Simulation summary

1. tetragonal (P42/nmc) Hf0.5Zr0.5O2 with Sr on 3.12% of the cation sites and compensating vacancies on 1.56% of the O sites, clamped to the polar phase's (111) plane at +3% biaxial strain, in its own lowest orientation, one quasi-random Zr16Hf15SrO63 cell: r²SCAN (remark: not checked against measurements; the tetragonal cell is distorted, and is tetragonal only on average) short lattice constant of the pseudocubic cell 5.136 Å, bpc (apc ≤ bpc ≤ cpc) 5.176 Å, largest pseudocubic lattice parameter 5.253 Å